Computed values

Mo(110) (clean surface), Ru atom (bonded to 5 O, and to 2 Mo of the surface) of intact adsorbed Ru(acac)3, 0.65 nm⁻² coverage; r2SCAN on r2SCAN+rVV10 geometries (remark: partly dissociated, with a bond stretched by over 18%; at best metastable, as a reacted form is lower); Bader charge of Ru (ground state) 0.84 e; Bader charge of Ru (with the core hole, counting its charge) 0.56 e; adsorbate's gain of Bader electrons with the core hole (which overstates the charge transfer) 1.04
Si0.5Ge0.5(100), with OH on each dimer's Si and H on its Ge, on alternate sides of the row, Ru atom (in O3Ru; bonded to 3 O, and to Ge of the surface) of reacted RuO4 (split into O2Ru (on Ge and Si), O (on Si) and O (on Ge and Si)), coverage 0.82 per nm²; r2SCAN on r2SCAN+rVV10 geometries (remark: one random arrangement of the alloy; other products may be lower; less sure, as electrons probably drifted into a level that the hole pulls down); Bader charge of Ru (with the core hole, counting its charge) 0.77 e; adsorbate's gain of Bader electrons with the core hole (which overstates the charge transfer) 0.87
(0001) surface of ruthenium with every fcc hollow occupied by one hydrogen atom, surface Ru atom (bonded to H and 12 Ru; 2.1 Å below the adsorbate-free surface's top heavy atom; one of 3 alike) beside intact adsorbed SiH2(NHtBu)2, 0.63 nm⁻² coverage; r2SCAN on r2SCAN+rVV10 geometries (remark: at best metastable, as a reacted form is lower); Bader charge of Ru (ground state) 0.04 e; Bader charge of Ru (with the core hole, counting its charge) -0.26 e
bare In0.5Ga0.5As(110), Ru atom (bonded to 4 O, and to As of the surface) of intact adsorbed RuO4, coverage 0.69 per nm²; r2SCAN on r2SCAN+rVV10 geometries (remark: the alloy is an ordered stand-in; a bond of the surface opens); Bader charge of Ru (ground state) 1.55 e
(2×1)-reconstructed Si(100) surface with each dimer atom capped by one F, Ru atom (in O2Ru; bonded to 2 O, and to 2 Si of the surface) of reacted RuO4 (split into O2Ru (on Si) and 2 × O (on Si)), 0.85 nm⁻² coverage; r2SCAN on r2SCAN+rVV10 geometries (remark: other products may be lower); Bader charge of Ru (ground state) 0.43 e